DFT results

Task: estimate the r2SCAN result for trigonal CsF<sub>13</sub>Zr<sub>3</sub> (#164).
Answer: volume 16 Å³ per atom

Task: estimate the r2SCAN+rVV10 result for monoclinic SeSiTe (#14).
Answer: volume 30 Å³ per atom

Q: What does r2SCAN+rVV10 give for Y2CoSe2F4 (Cm)?
A: The volume is 16 Å³ per atom.

Q: What does r2SCAN give for triclinic Hf<sub>4</sub>PtSi<sub>5</sub> (#2)?
A: The volume is 16 Å³ per atom.

Q: What does r2SCAN+rVV10 give for tetragonal Y₂PtP₂S (P4/nmm)?
A: The volume is 20 Å³ per atom.

Task: estimate the r2SCAN result for monoclinic CrGe<sub>2</sub>V (#12).
Answer: volume 16 Å³ per atom

Task: estimate the r2SCAN result for tetragonal CaO<sub>5</sub>Ru<sub>2</sub> (#136).
Answer: volume 12 Å³ per atom

Q: What does r2SCAN+rVV10 give for rhombohedral Mn<sub>2</sub>Te<sub>5</sub>Y<sub>2</sub> (#166)?
A: The volume is 33 Å³ per atom.